cubic LaOF (F-43m) / DFT-PBEsol / lowest optical phonon frequency at Γ (imaginary shown as negative): 236.4 cm⁻¹ / average ε∞: 3.818 / directionally averaged long-wavelength refractive index: 1.954 / refractive index difference ne − no: 0.000
monoclinic cobalt nickel silicide (Co₄NiSi₁₀) (C2/m), ε_[010] = -3.6%, uniaxial / DFT-r2SCAN / volume per atom: 12.4 A^3/atom